Simulation summary

compound, symmetry, case, theory, remark, result
orthorhombic Ba4La4SbAs3, Amm2, -, PET-OMat-S (machine-learned potential), -, bulk elastic modulus 30 GPa
Pd2AsTe, P-6m2, "(11-20) surface, 4.0 Å film", HSEsol, doubtful: it includes the strain energy of another functional's geometry, surface energy 0.52 J m-2
tetragonal ordered Ta0.5Nb2.5Ir, P-4m2, "Hf substituting for Nb (Hf_Nb) (site 2 of 2), 1 in 20", r²SCAN, -, substitution energy E_sub -0.16 eV
tetragonal intermetallic MoAl, P4/nmm, "(100) facet, 6.4 Å film", r²SCAN, -, average nearest-neighbour interatomic distance 2.559 angstrom; height difference between the highest and lowest nuclei in the film 4.883 angstrom; smallest interatomic separation 2.469 angstrom
orthorhombic Al4GeSiO10, Amm2, "S substituting for O (S_O) (site 4 of 6), 1 in 30", r²SCAN+D3(BJ), doubtful: the cell isn't fully relaxed, theoretical maximum bandgap in the neighbourhood of the Fermi energy 3.591 eV; theoretical E_gap (HOMO-LUMO) 3.591 eV
monoclinic CoSi (cobalt silicide), P2_1/c, "(010) facet, 8.7 Å film", WC, -, density of states within about 0.2 eV of the Fermi energy 0.540 states/eV per atom
La2Pd4AuSb3, C222, "Cd substituting for Sb (4-fold site), 1 in 9", r²SCAN, -, unit cell dimension a 6.415 angstrom; lattice parameter b 6.446 angstrom; c lattice constant 10.80 angstrom; mean dopant-site bond length (CN = 4) 2.786 angstrom; relative change in mean atomic volume -0.191 %
trigonal HfTa5N6 (hafnium tantalum nitride), P-3m1, "P substituting for N (P_N) (site 3 of 3), 1 in 24", HSE06, -, substitution energy E_sub 2.21 eV
tetragonal Ag2ZnCl4 (silver zinc chloride), I-4, "Se substituting for Cl (Se_Cl), 12.5% Se", PBEsol+U+SOC, -, total spin magnetic moment of the cell 0.993 μ_B; magnitude of the largest atomic orbital magnetic moment 0.022 μ_B
C3NH5Br, -, "I substituting for Br in a sheet, 1 in 4", HSEsol, doubtful, ionisation energy 7.18 eV
tetragonal CdHg4S2Se3, I-4m2, -, HSE06, -, theoretical minimum direct band gap 0.249 eV
tetragonal Y2RuF2 (yttrium ruthenium fluoride), I4/mmm, -, r²SCAN, doubtful: it includes the strain energy of another functional's geometry, enthalpy of formation -2.51 eV/atom
triclinic Hf2Zr5TaN8 (hafnium zirconium tantalum nitride), P1, "C substituting for N (C_N) (site 8 of 8), 1 in 16", HSE06, -, density of states within about 0.4 eV of the Fermi energy 0.209 states/eV per atom
monoclinic intermetallic TaW2Mo8, C2/m, "(100) facet, 11.2 Å film", PET-OMat-S (machine-learned potential), -, surface energy 3.41 J m-2
tetragonal GdPtSi (gadolinium platinum silicide), I4_1md, "(100) facet, 8.2 Å film", HSE06, -, theoretical band gap 0.00 eV
orthorhombic Ti3HfCN3, Amm2, -, PBEsol, -, density of states within about 0.4 eV of the Fermi energy 0.348 states/eV per atom
Ni2In2Bi, P3m1, "(11-20) surface, 8.8 Å film", MS-PBEl, doubtful: it includes the strain energy of another functional's geometry, surface energy 0.63 J m-2
orthorhombic CoTeO3, Pnma, "(001) facet, 10.5 Å film", HSE06, not the ground state, ionisation energy 6.54 eV
Fe5Ir, Cmmm, -, HSE06, -, density of states within about 0.2 eV of the Fermi energy 0.322 states/eV per atom; degree of spin polarisation around E_F -41.42 %; highest spin magnetic moment among all atomic sites 3.062 μ_B
orthorhombic CeIrSb (cerium iridium antimonide), Pnma, -, PET-OMat-S (machine-learned potential), -, enthalpy of formation -0.86 eV/atom
orthorhombic BaNiZnGe2 (barium nickel zinc germanide), F222, -, PBEsol, -, bulk elastic modulus 68 GPa
monoclinic intermetallic Ca3Ni2Sn4, C2/m, -, MACE-MPA-0 (machine-learned potential), -, volume per atom 24.2 Å^3/atom
trigonal FeC6Sn2N6, P-3, "isolated sheet, 1 layer", HSE06+D3, -, electron affinity χ 1.33 eV
trigonal Ba3ScBi2O9 (barium scandium bismuth oxide), P-3m1, "Sb substituting for Bi (Sb_Bi), 1 in 4", r²SCAN, -, unit cell dimension a 5.978 angstrom; c lattice constant 7.337 angstrom; mean dopant-site bond length (CN = 6) 2.003 angstrom; relative change in mean atomic volume -1.670 %
tetragonal ordered CdSe0.5Te0.5, P-4m2, "neutral Se on the Te site (Se_Te), 32-atom cell, from the pure elements", MACE-MPA-0 (machine-learned potential), -, formation energy -0.31 eV
trigonal intermetallic RuRhCoAl3, P3m1, "(11-20) facet, 8.3 Å film", r²SCAN, -, average nearest-neighbour interatomic distance 2.491 angstrom; height difference between the highest and lowest nuclei in the film 6.272 angstrom; smallest interatomic separation 2.440 angstrom
trigonal Zr3S4Se2, P-3m1, -, LDA, -, theoretical maximum bandgap in the neighbourhood of the Fermi energy 0.508 eV; theoretical E_gap (HOMO-LUMO) 0.508 eV
trigonal NiI3 (nickel iodide), P321, -, HSE06, doubtful, density of states within about 0.4 eV of the Fermi energy 0.438 states/eV per atom; degree of spin polarisation around E_F -38.43 %; highest spin magnetic moment among all atomic sites 1.352 μ_B
trigonal GeSb4Se7, P-3m1, "I substituting for Se (I_Se) (site 1 of 4), 1 in 21", r²SCAN+rVV10, -, unit cell dimension a 4.048 angstrom; c lattice constant 22.73 angstrom; mean dopant-site bond length (CN = 6) 3.227 angstrom; relative change in mean atomic volume 2.278 %
tetragonal intermetallic Pd8Al, I4/mmm, -, r²SCAN, -, unit cell dimension a 8.285 angstrom; c lattice constant 3.870 angstrom; density 10.98 g/cc; average nearest-neighbour interatomic distance 2.718 angstrom; average distance from Pd to its 12 nearest neighbors 2.757 angstrom
hexagonal intermetallic Nb2NiAl3, P6_3/mmc, -, BEEF-vdW, "doubtful: the average over energy may be far from the value at the Fermi level itself, and can even change the other way", density of states within about 0.4 eV of the Fermi energy 0.506 states/eV per atom
hexagonal MoN (molybdenum nitride), P6_3/mmc, "As substituting for Mo (As_Mo) (site 1 of 2), 1 in 16", HSE06, -, density of states within about 0.4 eV of the Fermi energy 0.279 states/eV per atom